According to r2SCAN+SOC, a (11-20) slab of SrPdP in P63/mmc (t_film = 10.2 Å) has a calculated band gap of 0.0 eV.
According to optB88-vdW, a neutral native Sc interstitial in ScPt2Zn in P63/mmc (32 atoms per supercell, pure elements as reference) (remark: doubtful: it includes the strain energy of another functional's geometry) has a formation energy of -1.1 eV.
At the HSE06 level, a La substitutional on Sr in Sr2Cu3InSn4 in C222 (sublattice concentration 1/6) shows a density of states within about 0.4 eV of the Fermi level of 0.237 states/eV per atom.
According to r2SCAN+rVV10, a neutral vacant Se site (site 5 of 5) in TiSn4Se10 in P-3m1 (45 atoms per supercell, pure elements as reference) has a formation energy of 1.5 eV.